First-principles data

According to SevenNet-0 (machine-learned potential), MgCu2-type Al2Sc has a G_Hill of 32.21 GPa, a VRH Young's modulus of 86.37 GPa, a stiffness matrix element C11 of 134.2 GPa, a stiffness matrix element C12 of 68.39 GPa, a stiffness matrix element C44 of 31.76 GPa and a Hill-averaged Poisson ratio of 0.341.
At the HSE level, ordered Hf0.5Zr0.5Te0.5Se0.5 in Pm, no. 6 (1/1 superlattice) shows a formation energy per atom of -1.08 eV per atom.
At the SevenNet-0 (machine-learned potential) level, Er2B3C2 in Cmmm, no. 65 shows an average volume per atom of 11.7 Å3/atom.
According to r²SCAN, NbAsP in Cm has a calculated Eg of 0.00 eV.
According to MACE-MPA-0 (machine-learned potential), PdNiCaGeSi in Pma2, no. 28 (2/2 superlattice) has a bulk modulus B0 of 93 GPa.
According to HSE, Cu3PtMg2 in R-3m, no. 166 has a calculated Eg of 0.00 eV.
According to optB88-vdW, sudovikovite (platinum diselenide) has a N(E) within ~0.4 eV of EF of 0.261 states/eV per atom, a G_Hill of 24.57 GPa, a VRH Young's modulus of 61.37 GPa, a stiffness matrix element C11 of 143.9 GPa, a stiffness matrix element C12 of 46.53 GPa and a stiffness matrix element C13 of 25.77 GPa.
At the PET-OMat-S (machine-learned potential) level, Ni3CoS4 in P-43m, no. 215 shows a Hill-averaged Poisson ratio of 0.304, a polycrystalline longitudinal sound velocity of 3.887 km/s, a vt (polycrystal) of 2.061 km/s and a Debye temperature from elastic wave velocities of 267.6 K.
At the HSE level, Nb3S in Pm-3n, no. 223 shows a formation energy per atom of -0.25 eV per atom.
According to OFR2, ZrS (zirconium monosulfide) in P6_3/mmc, no. 194 has a N(E) within ~0.4 eV of EF of 0.405 states/eV per atom.
According to GGA-PBEsol, Al4Co6NiFe in Pmmm, no. 47 (2/2 superlattice) has a theoretical density of 7.188 g/cm^3, a mean distance to the closest neighbouring atom of 2.420 Å, an a of 2.834 Å, a cell parameter along the b axis of 8.369 Å, a c-axis length of 11.22 Å and an average distance from Fe to its 8 nearest neighbors of 2.405 Å.
According to PET-OMat-S (machine-learned potential), MnTaO2F4 in P4/mmm, no. 123 (1/1 superlattice) has a G_Hill of 55.61 GPa, a VRH Young's modulus of 143.7 GPa, a stiffness matrix element C11 of 264.1 GPa, a stiffness matrix element C12 of 26.82 GPa, a stiffness matrix element C13 of 19.85 GPa and a stiffness matrix element C33 of 391.3 GPa.